DD-RSH-CAM run on Pr₄Na₅Si₄O₁₆F (space group I-4), O-site Cl, 8g site at (0.11, 0.38, 0.03) (remark: 4f levels left out) finished: transition level above valence band (+1/-1) = 6.69 eV, transition level below conduction band (+1/-1) = 1.65 eV
r2SCAN with HSE06 band edges run on ZrMg₆O₈ (space group Fm-3m), Zr-site Dy (remark: further charges may be stable; The perfect crystal gains by a distortion that a defect or a carrier set off in another calculation, so it is probably unstable at 0 K, and these numbers are for the undistorted form; 4f levels left out) finished: transition level above valence band (0/-1) = 1.78 eV, transition level below conduction band (0/-1) = 4.43 eV
r2SCAN+rVV10 run on SnSiS₃ (space group P2₁/c), (100) facet, a half layer of S termination above Si, from the bulk band edges finished: electron affinity = 3.78 eV
r2SCAN run on Be₁₇Nb₂ (space group R-3m), (10-11) facet, a half layer of Be termination above Be and 4 Be and, on the other side, a half layer of Be termination above 2 Be finished: mean surface energy = 2.70 J/m², mean tensile surface stress averaged over directions = 1.8 N/m